Simulation summary

At the r2SCAN level, Co₄MnMo (F4̄3m) shows an absorption cross section per unit volume of a small sphere in water from 400 to 700 nm of 9.5 μm²/μm³ and an absorption cross section per unit volume of a small sphere in water from 700 to 1350 nm of 4.2 μm²/μm³.